Simulation summary

| Compound | Space group | System | Functional | Remark | Result |
|---|---|---|---|---|---|
| bixbyite In2O3 | - | V(In)–F(i), In sublattice position coordinated by 6 O atoms, mean separation 2.19 Å, total spin magnetization 2 μB (charge state 0), 1 μB (charge state -1) | HISS | the same atoms are lower as another defect; one charge is never the lowest (negative U); from an extrapolated curve; such barriers missed their lab check, and real ones can be far lower | classical barrier for electron capture at charge state 0 (configuration-coordinate diagram) 0.08 eV; Marcus electron-capture barrier, q = 0 0.06 eV |
| alpha-quartz SiO2 | P3221, No. 154 | F(O)–Hf(Si), total magnetization (μB): 0 for q = +1, 1 for q = 0, metastable minimum for q = 0 | HISS | it has rearranged away from the named sites; one charge is never the lowest (negative U); this method missed its lab check | (1+/0) defect level above the top of the valence band 7.01 eV; (1+/0) defect level below the bottom of the conduction band 1.97 eV |
| [Ce(HSO4)(H2O)8]³⁺ dissolved in water | - | tricapped trigonal prismatic, singlet, ligand bound by 1 sulfuryl O, protonated at sulfuryl O; ligand, in any protonation state: sulfate | B3LYP-D4/C-PCM with no outer waters | - | harmonic wavenumber of the highest-frequency mode 3820 cm⁻¹ |
| β-Si3N4 | - | Cd(Si), charge -2, defect conc. 1E20 cm-3, w/o free-carrier scattering | r2SCAN + T-matrix and Boltzmann transport | this method missed its lab check on dopants that give free carriers; this method makes the pure crystal's conductivity far too high | mean inverse phonon lifetime at 2 THz from the defect mass difference alone 1.5 ns⁻¹; mean inverse phonon lifetime at 3 THz from the defect mass difference alone 14 ns⁻¹; mean inverse phonon lifetime at 4 THz from the defect mass difference alone 54 ns⁻¹; mean inverse phonon lifetime at 6 THz from the defect mass difference alone 190 ns⁻¹; mean inverse phonon lifetime at 8 THz from the defect mass difference alone 91 ns⁻¹; mean inverse phonon lifetime at 12 THz from the defect mass difference alone 65 ns⁻¹ |
| reaction Ru(CO)4* → Ru(CO)3* + CO* on Ru/Si-terminated CsCl-type RuSi(110) precovered with 4.1 CO per nm² | - | surface cell area 0.97 nm² | harmonic transition-state theory on rev-vdW-DF2 | this method missed its lab check on clean surfaces' barriers; it may split as it lands; the barrier may be too high, as the path starts above the reactants' lowest state; the saddle has no imaginary mode on a rigid slab; may be too fast, as any rise to the separated fragments isn't counted | log10 of the rate constant of the forward reaction in s⁻¹ at 200 °C 9.1; log10 of the rate constant of the forward reaction in s⁻¹ at 300 °C 9.6; log10 of the rate constant of the forward reaction in s⁻¹ at 400 °C 10.0 |
| the reaction SiH3CH3* → SiH2CH3* + H* on Si-terminated tetragonal WSi2(112) precovered with 18.5 W per nm² | - | 1.24 nm² cell | RPBE//rev-vdW-DF2 | not checked against measurements; an adsorbed state may be short-lived; it may split as it lands; the layer is metastable | reaction energy at infinite separation of the adsorbed species -1.08 eV |
| cyclo[CCH2CH2CCHCH2CHCH]* → cyclo[CCCH2CH2CCHCH2CH]* + H* on Ir(100) | - | - | rev-vdW-DF2 | not checked against measurements | reaction energy at infinite separation of the adsorbed species -0.48 eV |
| O-site N in amorphous Ga-Zn mixed oxide ([Ga]:[Zn] = 5:1) | - | mean over sites, E_F = E_c, versus ½N2 and ½O2 | DD-PBE0 | a learned potential made the glass; not checked against measurements, and a related check on crystals missed; a single hole may be bound too weakly | formation energy of the defect in the 0 charge state 4.66 eV |
| reaction Ru(Cp)* → Ru* + (Cp)* on Al/Ru-terminated RuAl(110) | - | - | RPBE//rev-vdW-DF2 | a much lower path may exist; DFT didn't follow the whole path | energy barrier for the surface reaction from the adsorbed initial state 2.00 eV |
| diffusion of the pair of substitutional Cl and a vacancy on N sites along the (10-12) twin boundary in WC-type TaN | - | - | r2SCAN meta-GGA | not checked against measurements | migration energy barrier in the [1-210] direction 3.32 eV; migration energy barrier in the [10-1-1] direction 5.14 eV |
| initially bare hexagonal La2O3(0001), after adsorbing 3.3 HBr per nm² | - | removal of one surface atom as LaBr3(g), 1.20 nm² cell | RPBE//r2SCAN+rVV10 | not checked against measurements; a rebuilt layer, which a real surface needn't reach; an upper bound | lowest removal energy found among the sites, with any ligands supplied by the surface 5.35 eV |
| W | Pm-3n, No. 223 | Cl(i), Cl absorbed from Cl2 gas into its preferred site, coordinated to 5 W | r2SCAN+rVV10 on rescaled r2SCAN geometries | not checked against measurements | solution energy without ZPE correction 6.18 eV; solution energy including r2SCAN zero-point energy 6.25 eV |
| P at the coherent interface of Ir(111) with Ru(0001) | - | one solute atom per 0.77 nm², matched at 1:1 surface cells, rotated by 0°, Ru strained by 0.5% and 0.5% | GGA-PBEsol | the same calculation in r2SCAN missed its lab check; an idealized interface, with no sites tried inside the Ru; the conductor would break within itself first | effect of solute on work of separation, per solute atom, Rice-Wang (positive = cohesion-enhancing, negative = embrittling), Ru-side fracture surface carrying the solute -3.23 eV |
| low-density amorphous InGaZnO4 (5.24 g/cm³) | - | O atom (of a hydroxyl; neighbours Ga at 1.86 Å (which has 4 O), Ga at 1.93 Å (4 O); H at 0.997 Å; 1.0 Å from the defect) at interstitial H (charge +1; as a hydroxyl; nearest metals Ga at 2.4 Å, Ga at 2.5 Å, Zn at 2.9 Å, Zn at 3.1 Å and Ga at 3.2 Å), spectral broadening 1 eV, measured ZnO peak used as the energy calibration standard | LAK with a full core hole on r2SCAN geometries | not checked against measurements; a learned potential made the glass | O K-edge XAS peak cross-section (1st of 2 peaks) 1.46 Mb; oxygen K-edge photoabsorption cross section at peak 2 of 2 0.47 Mb |
| MoN | Pnma, No. 62 | vacancy-assisted Ir migration, replacing molybdenum, paired with a molybdenum vacancy, axes b < c < a, rich limits from the pure elements or spontaneous vacancy formation, competing compounds not considered | optB86b-vdW on r2SCAN geometries | the same calculation in r2SCAN missed its lab check; the perfect host can distort, which makes this less sure; diffusion in real samples may be far faster | Mo-rich activation energy for diffusion via equilibrium vacancies 3.56 eV; N-rich activation energy for diffusion via equilibrium vacancies 2.48 eV |
| a Si dangling bond (backed by three Si) with B in place of the Si near the interface of SiO2 on Si0.75Ge0.25(001) strained to Si | - | 0.8 Å into the Si0.75Ge0.25 from interface 2 | TASK | one site in one model; shallow levels aren't counted | stable charge state q at E_F = E_V (Si0.75Ge0.25) 0.00 e; most stable defect charge when the Fermi energy is at the bottom of the Si0.75Ge0.25 conduction band -1 e |